## Zn3BeN2O [P4/mmm]
HISS results
remark: without LO-TO splitting
highest-frequency Γ mode without LO–TO splitting: 1345 cm-1